DFT results

Calculations on monoclinic ScInO3 (100) (C2/m, monoclinic) (5.8 Å thick layer) with GGA-PBE yield a mean distance to the nearest neighbour of 2.079 Å, a distance between the film's outermost nuclei of 4.353 Å and a shortest distance between two atoms of 2.042 Å.
With GGA-PBEsol, we obtain for B11 ZrAg (001) (P4/nmm, tetragonal) (6.5 Å thick layer) a density of states within about 0.2 eV of the Fermi level of 2.056 states/eV per atom.
Calculations on a sheet of GaSe (P-6m2) (3 layers) with PBE+D3(BJ) yield an electron affinity of 4.06 eV. When GaSe (phase not stated) is measured, the electron affinity is 3.35 eV.
Calculations on triclinic MgAl4 (P-1, triclinic) with PBE+D3(BJ) yield a density of states within about 0.4 eV of the Fermi level of 0.381 states/eV per atom.
Calculations on a Ga-for-Fe substitution (site 2 of 2) in trigonal FeCoSi (P-3m1, trigonal) (8.33% Ga-doped, at a (0001) biaxial strain of -1.2% (ordered structure's axes)) with GGA-PBE (remark: doubtful: the cell's symmetry or starting geometry may have kept it from a lower structure) yield a density of states within about 0.4 eV of the Fermi level of 0.923 states/eV per atom, a spin polarisation near the Fermi level of -27.49 %, a net spin moment of the cell of 21.62 μB and a largest spin moment on one atom of 2.369 μB.
Calculations on an In-for-Lu substitution (4-fold site) in monoclinic GaLuO3 (Cm, monoclinic) (on 1 of 6 sublattice sites) with GGA-PBEsol yield a lattice constant a of 12.45 Å, a lattice constant b of 3.167 Å, a lattice constant c of 6.524 Å, a mean distance from the doped site to its 4 nearest neighbours of 2.043 Å and a change in volume per atom of -0.388 %.
Calculations on a neutral Ta vacancy in M'-YTaO4 (P2/c, monoclinic) (24-atom host supercell, chemical potentials taken from the elemental phases) with GGA-PBE yield a defect formation energy of 17.19 eV.
Calculations on a two-dimensional structure of monoclinic HfSn2S6 (C2/m, monoclinic) (1-layer) with HSE06@PBE yield an electron affinity of 5.30 eV.